1. a 2-atom W cluster on bare β-Mo2N(001): DFT-PBEsol (remark: the same calculation in r2SCAN+rVV10 missed its lab check; reactions weren't searched for, so a lower one may exist) energy of the surface-bond-breaking configuration relative to the lowest-energy intact configuration -1.43 eV
2. pseudomorphic Cu on Co(0001), 1 monolayer: r²SCAN+rVV10 work function 5.07 eV, d_min(first layer–Co_sub) 2.53 angstrom, Bader charge q per atom, first atomic layer -0.05 e, top-layer spin magnetic moment per atom (Hirshfeld, absolute value) 0.02 μ_B, d-band center of the topmost atomic layer (E_F = 0) -2.69 eV
3. gas-phase O-loss channel [AsOBr]⁺ → [AsBr]⁺ + O: ωB97M-V//ωB97X-D3(BJ) (remark: not checked against measurements) dissociation energy at 0 K 3.34 eV
4. AlMe2(OiPr) adsorbed on bare W(110), coverage 0.88 per nm², reacted: split into AlC4H10O (on W) and CH3 (on W), 1 Al-C bond opened: vdW-DF2 (remark: the same calculation in r2SCAN+rVV10 missed its lab check; counts from the monomer, though the vapour can be largely dimers; other products may be lower) reactive adsorption energy relative to the gas-phase molecule (negative = exothermic) -1.65 eV
5. SiCl2CH3(ads) → SiClCH3(ads) + Cl(ads) on Si-terminated IrSi(011) (axes b < a < c): RPBE//rev-vdW-DF2 (remark: not checked against measurements) reaction energy with each species adsorbed separately -0.64 eV
6. F dopant at the O site of amorphous In-Ga-O with cation ratio In:Ga = 2:1, O site originally coordinated by two Ga at 1.86 and 1.94 Å and one In at 2.26 Å: HSE06 (relaxed in HSE06) (remark: a learned potential made the glass; not checked against measurements; one site in one model) reaction energy ΔE for V_O (charge 0) + ½F2 → filled site (charge +1) with E_F at the conduction band minimum (negative if favourable) -5.14 eV, reaction energy ΔE for V_O (charge +2) + ½F2 → filled site (charge +1) with E_F at the conduction band minimum (negative if favourable) -3.63 eV
7. monoclinic hafnia, interstitial Li (Li_i), spin-1/2 center with charge 0 and roughly C1 symmetry: PBEsol on HSE06 geometries (remark: this charge is never the stable one) total spin population on the Hf atoms 0.62 electrons, total spin population on the Li atoms 0.01 electrons, total spin population on the O atoms 0.37 electrons
8. rhodium metal (Fm-3m, No. 225), free-standing 1.35 nm thick (110) film, thickness 10 ML, temperature 300 K, current direction [1-10]: PBEsol + non-self-consistent spin-orbit coupling on rescaled r²SCAN geometries (remark: not checked against measurements; functionals differ widely on its moments) G_ball/W (ΔE_F = -0.2 eV) 28.5 G₀/nm, G_ball/W (ΔE_F = -0.1 eV) 28.5 G₀/nm, G_ball/W (ΔE_F = +0.1 eV) 27.5 G₀/nm, G_ball/W (ΔE_F = +0.2 eV) 28.3 G₀/nm
9. the reaction cyclo[CCHCHCHCHCH]* → CHCHCHCHCCH* on Mo(111): optB88-vdW//rev-vdW-DF2 (remark: the same calculation in rev-vdW-DF2 missed its lab check) activation energy from the adsorbed reactant 0.58 eV
10. Cl atom loss from gaseous MoHCl2 to form MoHCl: r²SCAN-D4//ωB97X-D3(BJ) (remark: not checked against measurements) bond dissociation energy at 0 K 4.01 eV
11. an adlayer of Cp on Ir(211), 1.82 nm² cell: RPBE//rev-vdW-DF2 (remark: not checked against measurements) adlayer formation energy per adsorbate at 0.5/nm², with gaseous CH4 and H2 as reference states 4.91 eV, adlayer formation energy per adsorbate at 1.1/nm², with gaseous CH4 and H2 as reference states 4.95 eV, adlayer formation energy per adsorbate at 1.6/nm², with gaseous CH4 and H2 as reference states 5.09 eV, adlayer formation energy per adsorbate at 2.2/nm², with gaseous CH4 and H2 as reference states 5.19 eV, adlayer formation energy per adsorbate at 2.7/nm², with gaseous CH4 and H2 as reference states 5.65 eV, adlayer formation energy per adsorbate at 3.3/nm², with gaseous CH4 and H2 as reference states 6.11 eV
12. Mo(CO)6 adsorbed on α-cristobalite SiO2(101) with 2.4 OSiMe3 and 2.4 OH per nm², coverage 0.61 per nm², intact: RPA+rSE@PBEsol//r²SCAN+rVV10 (remark: not checked against measurements; one of several forms of this termination) energy of adsorption, negative when adsorption is favorable -0.51 eV
13. hafnium mononitride (Fm-3m, No. 225), interstitial Ti (Ti_i): optB86b-vdW on r²SCAN geometries (remark: not checked against measurements) Ti defect formation energy (reference: elemental bulk Ti) 8.97 eV
14. the reaction CH3CH(CH3)NCCH3* → CH3CH(CH3)NCCH2* + H* on Al/Ni-terminated NiAl(110): r²SCAN+rVV10//rev-vdW-DF2 (remark: the same calculation in rev-vdW-DF2 missed its lab check) activation energy from the adsorbed reactant 1.04 eV
15. amorphous InGaZnO4 quenched at 3 K/ps, O atom (bonded to 2 Ga and 1 Zn; 2.70 Å from the defect) at interstitial H (charge +1; as a hydroxyl; nearest metals Zn at 2.4 Å, Zn at 2.5 Å, In at 2.7 Å, Ga at 2.7 Å and Zn at 2.8 Å): HSE06 on r²SCAN geometries (remark: such values missed their lab check; a learned potential made the glass; includes a lasting rearrangement of the glass) NQCC C_Q for ¹⁷O 5.58 MHz
16. gas-phase electron-impact dissociative ionization e + SiHFI → SiFI⁺ + H + 2e: CCSD(T)//ωB97X-D3(BJ) (remark: not checked against measurements) thermochemical threshold E_th(0 K) 11.37 eV